crystalline Cr3Nb on amorphous ZrO2 with 4.5 O/nm² between them; DFT (r2SCAN) (remark: a learned potential made the glass; this method failed its lab check); EWF: 3.990 eV
CuBr(110)/ZnGeAs2(110); r²SCAN+rVV10; work of separation per unit interface area: 0.85 J/m²; closest atomic contact across the interface: 2.28 Å; potential energy step across the interfacial dipole layer: 0.16 eV
Ti2AlC(0001)/Bi2Se3(0001) stack; r²SCAN+rVV10 with HSE06 band edges (remark: this method failed a lab check: a barrier's change between two metals on one substrate); hole injection barrier: 0.84 eV
Sn(100)–HfGeO4(112) (scheelite structure) interface; r²SCAN+rVV10 with HSE06 band edges; electron injection barrier: 2.80 eV
AuZn(100)/BaSiF6(10-10); r²SCAN+rVV10 (remark: this method failed a lab check: work of separation); work of separation per unit area: 0.39 J/m²
Pm-3m Ti3InN(111) on P-3m1 Sb2Te(0001); r²SCAN+rVV10; work of separation per unit area: 2.10 J/m²; minimum distance across the interface d_min: 2.59 Å; Φ(Ti3InN) − Φ(Sb2Te): 0.14 eV
film of Rh2Ge on Si(111); DFT (r2SCAN); interface energy per unit area: -0.71 J/m²
RhSi(110)/Si(110) stack; r²SCAN+rVV10 with HSE06 band edges (remark: this method failed a lab check: a barrier's change between two metals on one substrate); electron injection barrier: 0.69 eV; hole injection barrier: 0.43 eV [measured: RhSi on Si: Schottky barrier for electrons = 0.74 eV (reacted at 536 C), Schottky barrier for holes = 0.34 eV (p-type)]
TaC(100)/cubic CdSe(100); r²SCAN+rVV10; minimum distance across the interface d_min: 2.39 Å; dipole potential step across the interface: -0.48 eV
largely disordered Ca3Zn on amorphous HfSiO4; DFT (r2SCAN) (remark: a learned potential made the glass); workfunction of the detached gate metal: 2.754 eV; ideal work of separation with unrelaxed surfaces: 2.574 J/m²
LiO(11-20)/LiTaO3(11-20); r²SCAN+rVV10; work of separation per unit area: 1.77 J/m²; minimum distance across the interface d_min: 1.74 Å; dipole potential step across the interface: -1.58 eV
CdZnTe2(112) [zincblende (110)]/ZrCl2(0001); r²SCAN+rVV10; work of separation per unit area: 0.17 J/m²; minimum distance across the interface d_min: 3.65 Å; dipole potential step across the interface: 0.09 eV
β-Al0.25Ga1.75O3/β-AlIn0.5Ga0.5O3 on β-Al0.25Ga1.75O3(010); a dielectric-dependent hybrid + SOC; conduction-band edge of β-AlIn0.5Ga0.5O3 above that of β-Al0.25Ga1.75O3: -0.236 eV; computed band gap Eg of β-Al0.25Ga1.75O3: 5.310 eV; computed band gap Eg of β-AlIn0.5Ga0.5O3: 5.156 eV
Cr2AlC(10-10)/AlGaAs2(100) [zincblende (110)]; r²SCAN+rVV10; minimum distance across the interface d_min: 2.45 Å; dipole potential step across the interface: 0.15 eV
PtZn on Si(111); DFT (r2SCAN); interface energy per unit area: 0.03 J/m²
B13C2(01-12)/MgGeP2(100) stack; r²SCAN+rVV10 with HSE06 band edges (remark: this method failed a lab check: a barrier's change between two metals on one substrate); electron injection barrier: 1.48 eV; hole injection barrier: 0.61 eV